At the DFT-HSE06 level, Mo at the Al position (Mo_Al) in AlGa7As8 (F-43m) (ordered alloy) shows a r_min(Mo–As), charge state q = +1 of 2.46 Å, a magnitude of the Mo displacement from its lattice site for defect charge +1 of 0.06 Å, a r_min(Mo–As), charge state q = 0 of 2.48 Å, a magnitude of the Mo displacement from its lattice site for defect charge 0 of 0.07 Å, a r_min(Mo–As), charge state q = -1 of 2.43 Å and a magnitude of the Mo displacement from its lattice site for defect charge -1 of 0.03 Å.